First-principles data

wurtz-stannite AgCd2GaS4; r²SCAN; mean phonon frequency (Ag): 67 cm-1; mean phonon frequency (Cd): 98 cm-1; mean phonon frequency (Ga): 182 cm-1; mean phonon frequency (S): 255 cm-1
La6O12Sb4Se3 in No. 227; r²SCAN; mean phonon frequency (La): 131 cm-1; mean phonon frequency (Sb): 157 cm-1; mean phonon frequency (O): 390 cm-1; mean phonon frequency (Se): 92 cm-1
F6O9Si2TiY4 in No. 63; r²SCAN; mean phonon frequency (Y): 195 cm-1; mean phonon frequency (Ti): 323 cm-1; mean phonon frequency (Si): 582 cm-1; mean phonon frequency (O): 488 cm-1; mean phonon frequency (F): 285 cm-1
FRhS in No. 156; r²SCAN+rVV10; mean phonon frequency (Rh): 205 cm-1; mean phonon frequency (S): 352 cm-1; mean phonon frequency (F): 265 cm-1